Calculated properties

RPBE predicts that the jump of one host Al atom into a neighboring Al vacancy in Ru2Al3 (I4/mmm) (2.77 Å jump with fractional vector 0, 0, -0.19, from the 2a Al site to the 4e Al site) (remark: not checked against measurements) has a forward hop barrier of 1.81 eV and an energy barrier for the reverse jump of 0.56 eV.
optB88-vdW//r2SCAN+rVV10 gives the reaction Et2S → C2H5S* + C2H5* (Et2S = diethyl sulfide) on bare Mo(110) (1.12 nm² cell) (remark: r2SCAN+rVV10 missed its lab check on barriers) a barrier height measured from the adsorbed state of 0.80 eV and a saddle-point energy relative to the isolated reactants of -1.30 eV.